Simulation summary

| Formula | Space group | Method | Remark | Formation energy from the elements [eV atom⁻¹] |
|---|---|---|---|---|
| CaZn2As2 | P4/nmm, No. 129 | HSE06 | doubtful: it includes the strain energy of another functional's geometry | -0.47 |
| Sr2ErPt4Ga3 | P-4m2, No. 115 | PBEsol | - | -0.87 |
| SrHg2Sn2 | P21/m, No. 11 | HSE06 | - | -0.34 |
| Sc2OS2 | P4/nmm, No. 129 | rev-vdW-DF2 | doubtful: it includes the strain energy of another functional's geometry | -2.56 |
| Ta7Co | Im-3m, No. 229 | HSE06 | - | 0.11 |
| Co5Ni2Si2Ge2 | P3m1, No. 156 | PBEsol | - | -0.36 |
| Mn4PdNi | Amm2 | MACE-MPA-0 (machine-learned potential) | - | 0.02 |
| Ni2SSe2 | R-3m | r2SCAN+rVV10 | doubtful: it includes the strain energy of another functional's geometry | -0.31 |